Calculated properties

[EAM (force field)] CoAu2Cu (C2/m), -1% biaxial strain in the (100) plane: volume per atom = 14.2 Å³ per atom